Simulation summary

Se6Ta2W [C2/m, No. 12] by r2SCAN+rVV10 => L* (CIELAB colour) 69, CIELAB a* -5, color parameter b* 3, CIELAB chroma C* 6
Au2Sn2Zn [P2_1/m, No. 11] by r²SCAN => L* (CIELAB colour) 90, CIELAB a* 2, color parameter b* 2, CIELAB chroma C* 3
PtSn4 [P4/nbm, No. 125] by r²SCAN => L* (CIELAB colour) 87, CIELAB a* 0.00, color parameter b* 2, CIELAB chroma C* 2
B2Nb2Ru5Zn [P4/mbm, No. 127] by r²SCAN => L* (CIELAB colour) 79, CIELAB a* 0.00, color parameter b* 0.00, CIELAB chroma C* 0.00
Al5Ni4Ta [P4/mmm, No. 123] by r²SCAN => L* (CIELAB colour) 76, CIELAB a* 3, color parameter b* 3, CIELAB chroma C* 4
GaSb2Zr6 [P-62m, No. 189] by r²SCAN => L* (CIELAB colour) 76, CIELAB a* 8, color parameter b* 8, CIELAB chroma C* 11
Cu2La2Ru [C2/m, No. 12] by r²SCAN => L* (CIELAB colour) 80, CIELAB a* -1, color parameter b* 2, CIELAB chroma C* 3
Ag3Ga [Pmmn, No. 59] by r²SCAN => L* (CIELAB colour) 85, CIELAB a* 8, color parameter b* 4, CIELAB chroma C* 9
AgGa3Ti2 [Imm2, No. 44] by r²SCAN => L* (CIELAB colour) 73, CIELAB a* 0.00, color parameter b* 1, CIELAB chroma C* 1
Ba2MgO6Pt [Fm-3m, No. 225] by r²SCAN => L* (CIELAB colour) 35, CIELAB a* 22, color parameter b* 3, CIELAB chroma C* 22
Cu3Ga2Y [Cmmm, No. 65] by r²SCAN => L* (CIELAB colour) 77, CIELAB a* -2, color parameter b* 7, CIELAB chroma C* 7
GeMg5Y6 [Cmmm, No. 65] by r²SCAN => L* (CIELAB colour) 78, CIELAB a* 3, color parameter b* -1, CIELAB chroma C* 3
NbRu3Ti4 [Pmmm, No. 47] by r²SCAN => L* (CIELAB colour) 82, CIELAB a* -1, color parameter b* 3, CIELAB chroma C* 3
In4La5Sn [P4/mmm, No. 123] by r²SCAN => L* (CIELAB colour) 82, CIELAB a* -2, color parameter b* 2, CIELAB chroma C* 3
B7CoSc3 [Cmcm, No. 63] by r²SCAN => L* (CIELAB colour) 71, CIELAB a* 2, color parameter b* -2, CIELAB chroma C* 3
Cu4PdSb [F-43m, No. 216] by r²SCAN => L* (CIELAB colour) 85, CIELAB a* 0.00, color parameter b* 9, CIELAB chroma C* 9